Computed values

At the HSE06 ΔSCF level, an In atom (bonded to 4 O at 2.06 to 2.17 Å; 2.6 Å from the defect's centre; 3.0 Å into the amorphous In2O3 from the interface) at an O vacancy with 2 N in place of 2 O beside it (charge +2; 0.6 Å into the amorphous In2O3 from the interface) in a stack of all-amorphous HfO2-on-In2O3 stack (remark: atoms' shifts narrowly missed their lab check; one small model of the interface; includes a wider rearrangement of the stack) shows an In 3d core-level shift relative to the same atom in the defect-free structure of 0.79 eV.
At the r²SCAN ΔSCF level, an In atom (with a share of the trapped electrons; neighbours O at 2.17, 2.28, 2.29 and 2.44 Å; H at 2.02 Å; nearest metal In at 2.80 Å; 2.02 Å from the defect) at an O vacancy with one H 3.6 Å away (charge -1; as H on metal; the missing O was bonded to 2 In and 2 Zn; the metals nearest to the vacant site are In at 1.8 Å, In at 2.1 Å, Zn at 2.3 Å, Zn at 2.4 Å and In at 3.5 Å) in amorphous oxide with a metal composition of In:Ga:Zn = 1:1:4 (remark: not checked against measurements; a learned potential made the glass; it may ionize in a larger cell; metals trap two of the electrons, and in HSE06 such forms are almost never as stable as charge +1; without the cell's charged background, about 0.2 eV higher per unit of positive charge) shows an In 3d XPS binding energy shift vs. the mean over In atoms in the defect-free film of -0.65 eV.
According to LAK ΔSCF on r²SCAN geometries, an In atom (neighbours O at 2.01, 2.07, 2.07, 2.24 and 2.44 Å; nearest metal Ga at 3.05 Å; 2.74 Å from the defect) at interstitial H (charge +1; as a hydroxyl; nearest metals Zn at 2.5 Å, Ga at 2.6 Å, In at 2.6 Å, In at 2.7 Å and In at 2.7 Å) in amorphous In-Ga-Zn oxide (In:Ga:Zn = 2:3:1) (remark: not checked against measurements; a learned potential made the glass; without the cell's charged background, about 0.2 eV higher per unit of positive charge) has an In 3d XPS binding energy shift vs. the mean over In atoms in the defect-free film of 0.16 eV.
According to r²SCAN ΔSCF, an In atom (neighbours O at 2.11, 2.13, 2.20, 2.30 and 2.38 Å; H at 1.81 Å; nearest metal In at 3.22 Å; 1.81 Å from the defect) at an O vacancy holding two H (charge 0; as two H on metals; the missing O was bonded to 4 In; nearest metals In at 2.2 Å, In at 2.2 Å, In at 2.2 Å, In at 2.4 Å and In at 3.7 Å) in amorphous In-Ga oxide (In:Ga = 3:1) (remark: not checked against measurements; a learned potential made the glass) has an In 3d XPS binding energy shift vs. the mean over In atoms in the defect-free film of 0.08 eV.